crystal & space group & system & functional & remark & substitution energy [eV] \\
\hline
monoclinic Pd5Se4 & P2_1/c & S_Se (site 1 of 2), 1 of 16 replaced & GAM & doubtful: it includes the strain energy of another functional's geometry & 0.13 \\